Q: What does ωB97X-D3(BJ) give for the reactant-side complex (gas-phase insertion, RhCl₃ + SiHCl → Rh(SiHCl₂)Cl₂) (in the singlet electronic state)?
A: The Rh···Cl separation in the additional bonding contact between the reactants is 2.39 Å, the MBO of the extra Rh–Cl bond between the two reactants is 0.56 and the Hirshfeld partial charge summed over the first reactant's atoms is 0.06 e.